Simulation summary

r²SCAN predicts that YNi$_3$Mn$_2$ (P6/mmm) has a lowest zone-center optical phonon frequency (negative if imaginary) of 44.54 cm^-1. mBEEF gives zirconium ditelluride (Fd$\bar{3}$m) a calculated band gap of 0.0 eV. r²SCAN+rVV10 gives HfSn$_2$Se$_5$Te (Cm) (using the HfPt$_2$Se$_5$Te cell parameters) a lowest zone-center optical phonon frequency (negative if imaginary) of 41.17 cm^-1. GFN1-xTB (tight binding) gives AlB4P3As2 (R3m) (at 6 GPa) a cell volume per atom of 14 Å3/atom.